Simulation summary

[r2SCAN+rVV10] Au4Ba2GeSb3 in P-4m2, No. 115: nearest neighbours (Au–Ge) = 2.73 Å, nearest neighbours (Au–Sb) = 2.73 Å, nearest neighbours (Ba–Au) = 3.62 Å
[HSE06] At2Cd in R-3m, No. 166: calculated band gap = 2.1 eV
[r²SCAN] CdO6TeTh in P-31c, No. 163: mean Bader basin volume (Cd) = 14.3 Å³, mean Bader basin volume (Th) = 18.6 Å³, mean Bader basin volume (Te) = 8.4 Å³, mean Bader basin volume (O) = 14.3 Å³
[r²SCAN] AlGe2In2RhSc3 in Amm2, No. 38: wavelength (dip in reflectance) = 650 nm, reflectance (dip in reflectance) = 47 %
[r²SCAN] Al12InMg16 in Cm, No. 8 (remark: metallic, and in good metals electrons carry most of the heat): bulk over shear modulus = 2.15, longitudinal sound speed = 6.06 km/s, transverse sound speed = 3.25 km/s, mean sound speed = 3.63 km/s, Debye temperature = 399 K, minimum lattice thermal conductivity = 0.95 W/(m K)
[r2SCAN + spin-orbit coupling] Na6ZnCl8 in Fm-3m: valence spin splitting = 0.00 meV, valence spin splitting coefficient α = 0.00 eV Å, conduction spin splitting = 0.00 meV, conduction spin splitting coefficient α = 0.00 eV Å
[r²SCAN] Hg2Sr in P6/mmm, No. 191: resistivity times mean free path along worst axis = 17.1 ×10⁻¹⁶ Ω m²
[r²SCAN] C2NS2Sc6 in C2/m, No. 12: field gradient Vzz (S) = 0.49 ×10²¹ V/m², field gradient's asymmetry (S) = 0.28, quadrupole coupling size (S) = 0.816 MHz, highest NQR line (S) = 0.413 MHz